O interstitial (O_i) near the interface, m-HfO₂(001) on a-SiO₂, 5.1 Å into the monoclinic HfO2 from interface 2, bonded to 3 Hf + 1 O at charge +2, bonded to 3 Hf at charge -2 by HISS (remark: one site in one model; a metastable level in HSE06; the defect moves or rebonds away from this site; the same calculation in HSE06 missed its lab check) → Fermi level above the monoclinic HfO₂ VBM at which charge states +1 and 0 have equal formation energy 1.15 eV, Fermi level above the monoclinic HfO₂ VBM at which charge states 0 and -1 have equal formation energy 2.72 eV, Fermi level above the monoclinic HfO₂ VBM at which charge states -1 and -2 have equal formation energy 2.05 eV